Calculated properties

At the PBE with spin-orbit coupling, by independent particles and with the shift to HSE06's gap, at 589 nm level, orthorhombic Pb2OF2 (space group Pnma) (gap: HSE06, wavelength: 589, thickness: 500) shows a SOC-included sub-direct-gap refractive index at 589 nm of 2.20 and a refractive-index anisotropy Δn at 589 nm (when below the direct energy gap, including spin-orbit effects) of 0.107.